Simulation summary

Crystal  Case  Functional  Remark  Result
amorphous InGaZnO4 of low density (5.24 g/cm³)  O atom (bonded to 1 In, 1 Ga and 1 Zn; 2.72 Å from the defect) at interstitial H (charge +1; as a hydroxyl; nearest metals Ga at 2.4 Å, Zn at 2.4 Å, In at 3.1 Å, Ga at 3.3 Å and Ga at 3.3 Å)  LAK on r²SCAN geometries  such values missed their lab check; a learned potential made the glass  C_Q(¹⁷O) 4.46 MHz
amorphous InGaO_x (In/Ga = 3/1)  O atom (bonded to 4 In; 2.71 Å from the defect) at an O vacancy (charge +2; the missing O was bonded to 4 In and 1 Ga; nearest metals Ga at 2.2 Å, In at 2.2 Å, In at 2.4 Å, In at 2.5 Å and In at 2.6 Å)  r2SCAN meta-GGA  such values missed their lab check; a learned potential made the glass; includes a lasting rearrangement of the glass  C_Q(¹⁷O) 2.99 MHz; EFG asymmetry parameter η 0.61
amorphous In-Ga oxide (In:Ga = 1:5)  O atom (bonded to 1 In and 3 Ga at 1.95 to 2.19 Å), defect-free, quenched sample 1  r2SCAN meta-GGA  such values missed their lab check; a learned potential made the glass  C_Q(¹⁷O) 1.91 MHz; EFG asymmetry parameter η 0.46
amorphous In-Ga-Zn oxide (In:Ga:Zn = 3:1:1)  O atom (bonded to 2 In and 1 Zn at 1.87 to 2.11 Å), defect-free, quenched sample 3  HSE06 on r²SCAN geometries  such values missed their lab check; a learned potential made the glass  C_Q(¹⁷O) 5.44 MHz
amorphous oxide with a metal composition of In:Ga:Zn = 1:2:1  O atom (bonded to 2 In and 1 Ga at 1.84 to 2.26 Å), defect-free, melt-quenched sample 2  r²SCAN with semicore states  such values missed their lab check; a learned potential made the glass; the sign means little, as η is near 1  C_Q(¹⁷O) -3.92 MHz
amorphous InZnO_x (In/Zn = 1/1)  O atom (bonded to 3 In and 1 Zn at 2.03 to 2.38 Å), defect-free, melt-quenched sample 3  r²SCAN with semicore states  such values missed their lab check; a learned potential made the glass  C_Q(¹⁷O) 2.22 MHz
amorphous InGaO_x (In/Ga = 1/1)  O atom (bonded to 2 In and 2 Ga at 1.94 to 2.28 Å), defect-free, melt-quenched sample 3  HSE06 on r²SCAN geometries  such values missed their lab check; a learned potential made the glass; the sign means little, as η is near 1  C_Q(¹⁷O) -1.08 MHz
amorphous GaZnO_x (Ga/Zn = 5/1)  O atom (bonded to 4 Ga at 1.91 to 2.16 Å), defect-free, melt-quenched sample 1  r²SCAN with semicore states  such values missed their lab check; a learned potential made the glass  C_Q(¹⁷O) -2.70 MHz